Calculated properties

Crystal  Space group  System  Method  Density of states within about 0.2 eV of the Fermi energy [states/eV per atom]
rhenium tin sulfide (ReSnS4)  -  sheet  PBEsol+SOC  0.648
tin niobium sulfide (SnNb2S6)  P-3m1  at the lattice parameters of SnPt2S6  PBE  0.598